two-layer CdBr2 in parallel orientation (bottom layer AbC, top layer BcA), sites lettered from the bottom, anions in capitals
functional: optB86b-vdW
remark: not checked against measurements
interlayer shear mode of rigid layers: 12.7 cm-1
interlayer breathing mode of rigid layers: 25.9 cm-1